| Compound | Space group | Case | Theory | ¹⁷O A-tensor eigenvalue of smallest magnitude [MHz] | ¹⁷O A-tensor eigenvalue of intermediate magnitude [MHz] | Principal component of A(¹⁷O) with the largest absolute value [MHz] | Core correction A_1c to the ¹⁷O Fermi-contact hyperfine coupling [MHz] |
|---|---|---|---|---|---|---|---|
| alpha-Al2O3 | R-3c | Na on Al's site, charge -1, spin 1/2, about C1 symmetry, nucleus: O with 3 Al at 1.87 to 1.96 Å and 1 Na at 2.10 Å, with the most spin | HSE06 | 53.7 | 54.2 | -259 | 87.5 |